DFT results

| formula | case | method | remark | result |
|---|---|---|---|---|
| N2O adsorbed on α-quartz SiO2(0001) with 9.7 geminal silanols per nm² | coverage 0.70 per nm², intact | ωB97M-V//r2SCAN+rVV10 | the same calculation in r2SCAN+rVV10 missed its lab check | adsorption energy (negative if bound) -0.24 eV |
| SiI3OC(CH3)(CHC(CH3)(O)) adsorbed on Si-terminated MnP-type RhSi(011) (axes b < a < c) | - | RPBE//rev-vdW-DF2 | the same calculation in rev-vdW-DF2 missed its lab check; a lower, chelated state may have been missed | adsorption energy (negative if bound) -0.38 eV; formation energy (against CH4(g), H2O(g), SiH4(g), HI(g) and H2(g)) 4.06 eV |
| C2H2* on Mo(321) | - | rev-vdW-DF2 | this method missed its lab check | adsorption energy (negative if bound) -3.84 eV; formation energy (against CH4(g) and H2(g)) 0.67 eV |
| acetic acid adsorbed on bare Si(100), with buckled dimers (p(2×2)) | undissociated, 0.85 molecules/nm² | ωB97M-V//r2SCAN+rVV10 | the same calculation in r2SCAN+rVV10 missed its lab check | adsorption energy (negative if bound) -1.65 eV |
| H2O2 adsorbed on Si0.5Ge0.5(100), with OH on each dimer's Si and H on its Ge, on alternate sides of the row | coverage 0.82 per nm², intact | rev-vdW-DF2//r2SCAN+rVV10 | not checked against measurements; one random arrangement of the alloy; at best metastable, as a reacted form is lower in r2SCAN+rVV10 | adsorption energy (negative if bound) -0.66 eV |
| TiBr4/C54-TiSi2(111) (Si termination, Br precoverage 8.8 nm⁻²) | lateral cell area: 1.36 nm² | r2SCAN+rVV10//rev-vdW-DF2 | the same calculation in rev-vdW-DF2 missed its lab check on clean surfaces; the surface itself rearranges; it may split as it lands; the layer has a lower arrangement that the search missed; the search may have missed a lower arrangement of the layer; may include a further rebuilding of the surface; the layer is metastable | adsorption energy (negative if bound) -0.49 eV |
| adsorbed NH3 on amorphous InGaZnO4 at an OH coverage of 6.9 groups per nm² | undissociated, 0.86 molecules/nm² | RPA@PBEsol//r2SCAN+rVV10 | not checked against measurements; one small patch, and a learned potential made the glass; the surface is metastable, as it has a lower form | adsorption energy (negative if bound) -0.84 eV |
| C2H4/chlorinated rutile-TiO2(110) (Cl_t 2.6 nm⁻², Cl_br 2.6 nm⁻²) | undissociated, 0.87 molecules/nm² | r2SCAN+rVV10 | not checked against measurements; depends on the slab's thickness | adsorption energy (negative if bound) -0.54 eV |